DFT results

compound  method  remark  barrier to pass through the sheet from where it lands (from above) [eV]  barrier to pass through the sheet from where it lands (from below) [eV]
isolated Cu atom on defective free-standing ML 1H-MoTe2 (one V_Te, upper Te sublayer)  RPBE on r2SCAN+rVV10 geometries  not checked against measurements; the highest hop lies on one face, not in the crossing  1.97  0.24